Q: What does rev-vdW-DF2 give for AlH2(ads) on Mo(110) (remark: this method missed its lab check; some starts fell apart, so it may be short-lived)?
A: The ΔE_form with Al(s) and H2(g) as reference states is -1.35 eV.

Task: estimate the transition-state theory on optB88-vdW//r2SCAN+rVV10 result for MoO2Cl2 adsorbed on a full inhibitor layer of aniline (bound by aniline → aniline*; 0.9 per nm²) on amorphous Al2O3 with 7.2 F per nm² (1.11 nm² cell) (remark: not checked against measurements; one patch of a glass that a learned potential made; the slab has a lower form; with estimated vibrations).
Answer: Arrhenius E_des for intact molecular desorption at 400 °C 0.90 eV, log10 of the molecular desorption rate constant in s⁻¹ at 250 °C 8.5, log10 of the molecular desorption rate constant in s⁻¹ at 400 °C 10.4 and log10 of the molecular desorption rate constant in s⁻¹ at 550 °C 11.6

Q: What does r2SCAN+rVV10 give for zinc blende AlN co-doped with 4.17% Mg and 4.17% Zr on the cation sites (stress-free, one quasi-random Al44Mg2Zr2N48 cell) (remark: not checked against measurements)?
A: The total energy relative to the wurtzite structure is 66.5 meV per formula unit.

Task: estimate the r2SCAN ΔSCF result for an O atom (neighbours Zn at 1.89 Å (which has 4 O), In at 2.18 Å (5 O), In at 2.20 Å (5 O), In at 2.24 Å (6 O); 2.63 Å from the defect) at interstitial H (charge -1; as H on metal; nearest metals In at 1.8 Å, In at 2.3 Å, Ga at 3.2 Å, Zn at 3.5 Å and Ga at 3.5 Å) in amorphous InGaZnO4 with a low mass density of 5.53 g cm⁻³ (remark: not checked against measurements; a learned potential made the glass; usually not the lowest form at this charge; without the cell's charged background, about 0.2 eV higher per unit of positive charge).
Answer: ΔBE(O 1s) relative to the O mean in the defect-free film -0.74 eV

Task: estimate the B3LYP-D4/C-PCM result for the aqueous cleavage of the Si-C bond of SiF3-CH3 (a cluster model of a low-k organosilicate) by OH⁻ (6 further explicit waters, etchant at 1 mol/L, associative path) (remark: this method missed its lab check).
Answer: Gibbs free energy rise ΔG (25 °C, between the two barrier-defining points of ωB97M-V) 157.8 kJ mol⁻¹

Task: estimate the harmonic transition-state theory on RPBE//rev-vdW-DF2 result for the PtSi(011) surface reaction cyclo[CH2CHCHCHCH2CHCHCH]* → cyclo[CH2CHCHCHCHCHCHCH]* + H* (silicon termination, unit cell with b < a < c).
Answer: log10(kf/s⁻¹) at 200 °C 6.3, log10(kf/s⁻¹) at 300 °C 7.4, log10(kf/s⁻¹) at 400 °C 8.2 and log10 kb (s⁻¹ per site, unit coverages) at 300 °C 8.3

Q: What does optB88-vdW//rev-vdW-DF2 give for the reaction Al(C2H5)2Br* → Al(C2H5)Br* + C2H5* on Al-terminated γ-TiAl(110) (remark: the same calculation in rev-vdW-DF2 missed its lab check; no saddle, as the path falls straight to the products; the top lies below the separated reactants or products)?
A: The maximum energy along the proposed reaction path, relative to the adsorbed reactant is -0.02 eV and the highest energy on the proposed pathway, relative to the vapour-phase reactant is -1.54 eV.

Task: estimate the r2SCAN result for ditantalum nitride [#164] (r2SCAN structure).
Answer: ⟨vF⟩ 7.93 ×10⁵ m/s

Task: estimate the LAK + Landauer transport result for Sc at the (11-21)[1-100] symmetric tilt grain boundary in hcp Ru (substituting for Ru, 1.19 solute atoms per nm²) (remark: the same calculation in r2SCAN missed its lab check on pure metals' clean boundaries; may not be converged).
Answer: additional specific resistance due to the solute 0.105 fΩ m², resistance–area product (RA) 0.502 fΩ m², ⟨R⟩, average electron reflection probability 44.1 % and Landauer–Büttiker conductance per unit area 0.8774 ×10¹⁵ S/m²

Q: What does LDA on r2SCAN+rVV10 geometries give for a free-standing (111) film of 5 cation layers cut from non-polar orthorhombic (Pbcn) HfO2 (indexed on a 4.9 × 5.7 × 5.2 Å cell, with 4 H2O taken up on each face per 48 Å² cell) (remark: not checked against measurements; some molecules are loosely bound and turn easily; sensitive to the arrangement of H)?
A: The absolute vacuum-level difference between the two surfaces is 0.45 eV.

Q: What does ωB97M-V//ωB97X-D3(BJ) give for the gas-phase dissociation ZnMe(CF3)⁺ → ZnMe + CF3⁺ (remark: not checked against measurements)?
A: The energy of dissociation at 0 K is 2.43 eV.

Q: What does LAK on r2SCAN geometries give for a Zn atom (bonded to 4 O; 2.95 Å from the defect) at an O vacancy holding one H (charge +1; as H on metal; the missing O was bonded to 1 In, 1 Ga and 2 Zn; nearest metals Ga at 1.7 Å, Zn at 2.1 Å, Zn at 2.3 Å, In at 2.8 Å and Ga at 3.5 Å) in amorphous In-Ga-Zn oxide (In:Ga:Zn = 1:3:2) (remark: such values missed their lab check; a learned potential made the glass)?
A: The ⁶⁷Zn quadrupole coupling constant (C_Q) is 18.4 MHz.

Task: estimate the r2SCAN molecular dynamics result for the recoil ejection of Cu from the surface of surface obtained by adding 13.7 H atoms per nm² to bare Cu(111) (kick along the outward normal to the Cu atom, which has 9 Cu-Cu and 3 Cu-H bonds to the surface and lies 0.79 Å below the highest atom, 0.66 nm² cell at 0 K) (remark: this method missed its lab check on differences between elements' cohesive energies; it passes close to another atom; from the kinematics of one elastic head-on hit from behind, so not a sputtering threshold).
Answer: He ion energy at which the maximum energy transfer equals the threshold recoil energy 24.7 eV, Ne ion energy at which the maximum energy transfer equals the threshold recoil energy 7.51 eV, Ar ion energy at which the maximum energy transfer equals the threshold recoil energy 5.80 eV, Kr ion energy at which the maximum energy transfer equals the threshold recoil energy 5.60 eV, Xe ion energy at which the maximum energy transfer equals the threshold recoil energy 6.25 eV and electron beam energy at the knock-on threshold 140 keV

Task: estimate the HISS result for Na at the Ga position (Na_Ga) in wurtzite gallium nitride (net spin 2 μB at charge 0 and 1 μB at charge -1) (remark: from an extrapolated curve; such barriers missed their lab check, and real ones can be far lower).
Answer: electron capture barrier Eb (classical, CCD, initial charge state q = 0) 1.35 eV and height of the crossing point above the initial-state minimum in the configuration coordinate diagram, hole capture at q = -1 0.14 eV

Task: estimate the HSE06 result for a substitutional Cr atom (Cr_Si) in c-silicon (remark: may be too deep; unreliable, as a larger cell changes the relaxation energy greatly; this method missed its lab check on levels).
Answer: average phonon energy ⟨ħω⟩ for hole trapping at a defect of charge -1 32 meV

Task: estimate the HSE06 result for Ag at an interstitial site (Ag_i) in cubic yttrium oxide (remark: a lower state may be missing; the guest may have taken a host atom's site; the carriers may be the host's own; a further charge may be stable; this method missed its lab check).
Answer: lower limit of the stable charge states -1 e

Task: estimate the PBEsol result for C at an interstitial site (C_i) in Al8Mo3 [#12] (cell with β = 101°) (remark: not checked against measurements).
Answer: formation energy relative to the most stable C site in the extreme Al-rich limit, where a native defect has zero formation energy 0.00 eV, formation energy relative to the most stable C site in the extreme Mo-rich limit, where a native defect has zero formation energy 0.00 eV and formation energy above that of the most favorable C site, for chemical potentials at the middle of their allowed range 0.00 eV

Q: What does r2SCAN+rVV10//rev-vdW-DF2 give for the reaction Ir(hfac)(CO)2* → Ir(CF3C(O)CC(CF3)O)(CO)2* + H* on Ir(211) (hfac: hexafluoroacetylacetonate) (remark: the same calculation in rev-vdW-DF2 missed its lab check)?
A: The transition-state energy relative to the adsorbed reactant is 1.57 eV and the energy of the activated complex relative to the reactant in the gas phase is -3.44 eV.

Q: What does rev-vdW-DF2//r2SCAN+rVV10 give for the reaction TiCl4 → TiCl3* + Cl* (dissociative adsorption) on clean (110) surface of W (1.13 nm² cell) (remark: not checked against measurements; other bonds change too)?
A: The reaction energy ΔE, separated reactants → product is -3.55 eV.

Q: What does r2SCAN give for an In atom (bonded to 5 O and 1 H; to 5 O without the defect; 2.22 Å from the defect) at an O vacancy holding two H (charge +2; as one H on metal and a hydroxyl; the missing O was bonded to 4 In; nearest metals In at 2.0 Å, In at 2.2 Å, In at 2.3 Å, In at 2.5 Å and Ga at 3.5 Å) in amorphous InGaZnO_x (In/Ga/Zn molar ratio 3/1/2) (remark: such values missed their lab check, which had only other elements; a learned potential made the glass; includes a lasting rearrangement of the glass)?
A: The ¹¹⁵In quadrupolar coupling constant C_Q is 216 MHz and the η (EFG) is 0.64.

Q: What does HSE06 give for a substitutional Au atom (Au_C) in cubic diamond (carbon) (remark: spin-orbit coupling matters here, and is left out; less sure for a partly filled d or f shell; the host's gap may be too narrow)?
A: The (-1/-2) thermodynamic transition level above the valence band edge is 4.60 eV and the (-1/-2) thermodynamic transition level below the conduction band edge is 0.69 eV.

Q: What does CCSD(T)//PBE0-D3(BJ) give for the gas-phase reaction SnMe3(NEtMe) → SnMe3 + NEtMe (remark: not checked against measurements)?
A: The ΔH_diss(298 K) of the bond is 273.1 kJ mol⁻¹.

Task: estimate the rev-vdW-DF2//r2SCAN+rVV10 result for the removal of one surface atom as PtI2(g) on Pt(111) slab, initially bare, with I surface coverage of 5.0 atoms per square nanometre (0.80 nm² cell) (remark: not checked against measurements; an upper bound).
Answer: energy required for removal at the least strongly held site found, any ligands being taken from the surface 5.74 eV

Task: estimate the r2SCAN+rVV10 result for w-AlN:(Zn,O) with Zn substituting 2.08% of cations and O substituting 2.08% of anions (stress-free, one quasi-random Al47ZnN47O cell, single domain) (remark: not checked against measurements).
Answer: elastic modulus C11 401 GPa, elastic modulus C12 139 GPa, elastic modulus C13 107 GPa, elastic modulus C33 381 GPa and elastic modulus C44 120 GPa

Task: estimate the PBEsol (partly with r2SCAN force constants) + T-matrix and Boltzmann transport result for Ni on B's site in cubic BAs [F-43m] (charge -1, 2 unpaired electrons, no free-carrier scattering) (remark: the same calculation in r2SCAN missed its lab check on dopants that give free carriers; leaves out scattering by the defect's spin or reorientation; rough, as it's largely extrapolated to long waves; from a small supercell, whose images affect the defect strongly; sensitive to a small gap between the defect's levels).
Answer: phononic thermal conductivity at 300 K with 1 × 10²¹ defects per cubic centimetre 17.9 W/m·K

Task: estimate the r2SCAN result for the Sn–F complex (Sn_Si–F_O) in quartz (silica) [#154] (charge +1, C1 symmetry).
Answer: F–Si bond length at the defect 1.589 Å and net spin magnetic moment 0 μB

Q: What does CCSD(T)-corrected RPA+rSE//r2SCAN+rVV10 give for SiMe3(NMe2) adsorbed on β-Si3N4(0001) with 6.0 NH2 and 6.0 NH per nm² (coverage 0.67 per nm², intact) (remark: not checked against measurements)?
A: The energy of adsorption, negative when adsorption is favorable is -0.46 eV.

Task: estimate the r2SCAN+rVV10 result for Al-substituted polar orthorhombic ZrO2 with Al on 6.25% of cation sites, having compensating vacancies on 1.56% and uncompensated vacancies on 3.12% of its O sites (stress-free, one quasi-random Zr30Al2O61 cell, uniform polarization reversal through the tetragonal structure).
Answer: average volume per cation in the transition-state structure 33.51 Å^3 and computed electronic band gap (at the transition state) 0.95 eV

Task: estimate the harmonic transition-state theory on r2SCAN+rVV10//rev-vdW-DF2 result for the elementary step CH3CHCHC* → CH3CCHC* + H* on the Si-terminated (210) surface of HfSi (cell with b < c < a) (remark: the same calculation in rev-vdW-DF2 missed its lab check on barriers).
Answer: log10(kf/s⁻¹) at 200 °C 2.5, log10(kf/s⁻¹) at 300 °C 4.4, log10(kf/s⁻¹) at 400 °C 5.6 and log10 kb (s⁻¹ per site, unit coverages) at 300 °C 4.4

Q: What does harmonic transition-state theory on optB88-vdW//rev-vdW-DF2 give for dissociation of adsorbed CH3CH2CH2CH2 into CH3CH2CH2CH* and H* on Al-terminated θ-CuAl2(001) (remark: the same calculation in rev-vdW-DF2 missed its lab check on barriers)?
A: The log10(kf/s⁻¹) at 200 °C is -1.9, the log10(kf/s⁻¹) at 300 °C is 0.8, the log10(kf/s⁻¹) at 400 °C is 2.6 and the log10 kb (s⁻¹ per site, unit coverages) at 300 °C is -0.1.

Q: What does B3LYP-D4/C-PCM with no outer waters give for the monocation [Sn(C5H7O2)(H2O)2]⁺ in water solution (distorted seesaw, singlet, ligand bound by 2 carbonyl O; ligand, in any protonation state: acetylacetonate)?
A: The shortest bond length from Sn to the ligand's carbonyl O is 2.163 Å, the longest bond length from Sn to the ligand's carbonyl O is 2.168 Å and the length of the Sn–O(aqua) bond is 2.532 Å.

Q: What does harmonic transition-state theory on rev-vdW-DF2 give for the splitting of surface-bound SiN into adsorbed nitrogen and silicon atoms on Al/Ni-terminated NiAl(110) (remark: this method missed its lab check on barriers)?
A: The log10(kf/s⁻¹) at 200 °C is 2.3, the log10(kf/s⁻¹) at 300 °C is 4.2, the log10(kf/s⁻¹) at 400 °C is 5.5 and the log10 kb (s⁻¹ per site, unit coverages) at 300 °C is 7.6.